Task: estimate the rev-vdW-DF2//r2SCAN+rVV10 result for (tert-butylimido)tris(dimethylamido)tantalum adsorbed on a full inhibitor layer of (dimethylamino)trimethylsilane (bound by SiMe3(NMe2) + H* → SiC3H9* + C2H7N; 0.7 per nm²) on methylated amorphous SiO2 (a model of SiOCH), with 2.8 Si-CH3 and 1.4 OH per nm² (1.45 nm² cell) (remark: not checked against measurements; one patch of a glass that a learned potential made; the slab may have a lower form).
Answer: molecular adsorption energy (negative if bound) -0.86 eV

Task: estimate the optB88-vdW//r2SCAN+rVV10 result for AlCl3 adsorbed on pristine Ru(0001) (simulation cell cross-section 1.01 nm²) (remark: not checked against measurements).
Answer: molecular adsorption energy (negative if bound) -2.25 eV

Q: What does r2SCAN+rVV10 give for tetrakis(dimethylamido)hafnium adsorbed on a full inhibitor layer of 1-hexyne (bound by BuCCH → C6H9* + ½ H2; 5.4 per nm²), less one molecule per cell, on pristine W(110) (simulation cell cross-section 1.48 nm²) (remark: not checked against measurements)?
A: The molecular adsorption energy (negative if bound) is -0.59 eV.